ScInGa2O6 (P-3m1), (10-10) surface, 8.6 Å film by PBEsol → surface formation energy 1.03 J/m²